Calculated properties

Within DFT-PBEsol, Li2FeCuO4 (I-4m2) (-1% uniaxial strain along [001]) is found to have a magnetic moment per atom of 0.47 μ_B/atom.
Within PBE+D3(BJ), TaSnSe4 (P2/m) (+3% uniaxial strain along [001]) is found to have a density of states at the Fermi level of 0.504 states/eV per atom, a total energy per atom referenced to zero strain of 6.078 meV/atom and a uniaxial stress σ (positive in tension) of 2.592 GPa.
S (P3121) was studied in DFT-PBE, where its C33 equals 115.2 GPa, its C44 equals 9.68 GPa and its Poisson's ratio (Hill) equals 0.274. In experiments on S (amorphous, glassy), the Poisson's ratio is 0.379 (273 K).
CoPtNi (Imm2) (+2% biaxial strain in the (001) plane) was studied in DFT-PBEsol, where its magnetic moment per atom equals 0.96 μ_B/atom.